Computed values

* C₁₄H₁₀N₄O₄ (space group P1̄, No. 2): HSE06+BSE binding energy E_bind of the lowest momentum-direct exciton 3.046 eV